DFT results

Nb1 O6 Sc1 Sr2 (No. 225), lattice parameters set to Sr$_2$AlNbO$_6$ values
functional: r2SCAN
theoretical band gap: 3.50 eV

Nb1 Pd1 (No. 51)
functional: HISS
theoretical band gap: 0.00 eV

Mo2 Pt1 Ti3 (No. 123), pressurized to 6 GPa
functional: MS2
theoretical band gap: 0.00 eV

Sc2GaP (Cmcm), +1% biaxial strain in the (001) plane
functional: HSE06
theoretical band gap: 0.00 eV

Hf1 Pt1 S6 Sn1 (No. 156)
functional: LC-ωPBE
theoretical band gap: 6.05 eV

Ag1 Cu1 Se4 Si1 Zn1 (No. 82)
functional: HSE06
theoretical band gap: 1.44 eV

La2SeF2Cl2 (R-3m), -1.2% uniaxial strain along [1-100]
functional: rVV10
theoretical band gap: 2.44 eV

Ni3 Sb1 (No. 139)
functional: HISS
remark: doubtful: it relaxed to a cell whose proportions differ from the given one's by over 8%
theoretical band gap: 0.00 eV

Ge2 Mo1 Sb2 Zr1 (No. 99)
functional: HSE06
theoretical band gap: 0.00 eV

As1 Ca1 Mg2 N1 (No. 123)
functional: mTASK
theoretical band gap: 1.44 eV

O1 Sc2 Si2 Sr2 (No. 139)
functional: r2SCAN
theoretical band gap: 0.00 eV

Cu1 Mg3 O4 (No. 221)
functional: HSE06
theoretical band gap: 0.00 eV

F4 Sb1 Tl1 (No. 5), -2% (001) biaxial strain
functional: PBEsol
remark: doubtful: it relaxed to a cell whose proportions differ from the given one's by over 8%
theoretical band gap: 4.01 eV

Cl5 Fr2 Nb1 Se1 (No. 107)
functional: r²SCANh
theoretical band gap: 2.59 eV

Al2 In1 N5 Sc2 (No. 166), pressurized to 12 GPa
functional: HSE06
theoretical band gap: 1.93 eV

Ge1 S1 Sc4 Se2 (No. 10)
functional: HSE06
theoretical band gap: 0.00 eV

C2 Cs1 K1 Pd1 (No. 156), lattice parameters set to RbKPdC$_2$ values
functional: sX-LDA
theoretical band gap: 2.72 eV

ZrO2 (P42/nmc), +3% uniaxial strain along [100]
functional: WC
theoretical band gap: 3.87 eV
measured: unstrained ZrO2 (tetragonal, P42/nmc): band gap 5.8 eV

stannite-type Cu$_2$HgGeS$_4$, ε_[110] = -2.25%, uniaxial
functional: HSE06
theoretical band gap: 1.24 eV
measured: unstrained Cu2HgGeS4 (high-temperature orthorhombic, Pmn21): band gap 1.6 eV

Co3 Ni1 Rh2 (No. 12)
functional: LDA
theoretical band gap: 0.00 eV

In4SbAs3 (Pm-3m)
functional: AM05+SOC
theoretical band gap: 0.00 eV

K2NiF4-type Ba$_2$SnO$_4$
functional: rev-vdW-DF2
theoretical band gap: 2.72 eV

Ag2Al (P21/m)
functional: HSE06
theoretical band gap: 0.00 eV

Ga3 Gd1 O6 (No. 146)
functional: HSE06
theoretical band gap: 4.54 eV

Ca1 Ga2 O4 (No. 63), lattice parameters set to CaIn$_2$O$_4$ values
functional: DSH
theoretical band gap: 3.69 eV

Al2 Cd1 La1 Pt2 (No. 164)
functional: HSE06
theoretical band gap: 0.00 eV

As2 S1 Se2 (No. 166), +3% (0001) biaxial strain
functional: B1WC
theoretical band gap: 0.72 eV
measured: unstrained As2 S1 Se2 (amorphous): optical gap 1.62 eV (298 K, glass; edge at 15% transmission, 0.178 cm thick (absorption about 8 cm-1), optical transmission)

Ni6 Sn1 Ta1 (No. 123)
functional: r2SCAN
theoretical band gap: 0.00 eV

Cr3Si (Pm-3n), -2.4% biaxial strain in the (110) plane
functional: HSE06
theoretical band gap: 0.00 eV
measured: unstrained Cr3Si (A15, Pm-3n): band gap 0 eV (metallic, no gap)

Sr4PtAu (P4/mmm)
functional: r²SCAN+rVV10
theoretical band gap: 0.00 eV

Cu1 Ge2 La2 Pd1 (No. 187), pressurized to 6 GPa
functional: r²SCAN+SOC
theoretical band gap: 0.00 eV

Al5 Si1 (No. 65)
functional: HSE06
theoretical band gap: 0.00 eV